First-principles data

Crystal	Symmetry	System	Functional	Remark	Result
TaC	Fm-3m	freestanding 2.97-nm-thick (111)-oriented thin film, 23 atomic layers thick, Ta-terminated top and bottom, current in the [1-21] direction at 300 K	DFT-r2SCAN	not checked against measurements	ballistic conductance per unit width 19.0 G₀/nm; Sharvin conductance per unit area 0.497 ×10¹⁵ S/m²; ballistic conductance per area normalized to the bulk value 0.449; conductivity relative to bulk at the same constant relaxation time 0.298
MoSi2	I4/mmm	freestanding 1.17-nm-thick (001)-oriented thin film, conduction along [010] at 300 K, slab of 9 atomic layers cleaved to leave Si 1.29 Å above the underlying Mo plane on each face, ordered array of 9.7 N adatoms per nm² on the upper face	RPBE on rescaled r2SCAN geometries	not checked against measurements	ballistic electrical conductance per unit width with a rigid -0.2 eV shift of the Fermi level 3.29 G₀/nm; ballistic electrical conductance per unit width with a rigid -0.1 eV shift of the Fermi level 4.07 G₀/nm; ballistic electrical conductance per unit width with a rigid +0.1 eV shift of the Fermi level 6.28 G₀/nm; ballistic electrical conductance per unit width with a rigid +0.2 eV shift of the Fermi level 7.06 G₀/nm